First-principles data

At the r2SCAN meta-GGA level, CaMg4Sn2 (space group P42/mnm) shows a magnitude of the Mg quadrupole coupling constant of 3.54 MHz, a highest zero-field quadrupole resonance frequency of the Mg nuclei of 1.00 MHz, a Sn-site V$_{zz}$ of 7.23 ×10²¹ V/m² and an electric field gradient asymmetry η at the tin nucleus of 0.53.

At the r2SCAN+U+rVV10 level, AgCu$_{2}$Cl$_{6}$ (space group P-1, triclinic) shows a NN Cu–Cl separation of 2.27 Å and a NN Ag–Cl separation of 2.47 Å.

According to r2SCAN meta-GGA, Mg$_{2}$In$_{6}$Bi (space group C2/m, monoclinic) has a DOS at the Fermi level of 0.43 per eV per atom.

According to r2SCAN+U, Sr$_{2}$FeHfO$_{6}$ (space group P4/mmm, tetragonal) has a modulus of the Fe atomic spin moment with SO coupling of 3.44 μB and a net spin moment μ$_{S}$ from a spin-orbit calculation of 4.00 μB per formula unit.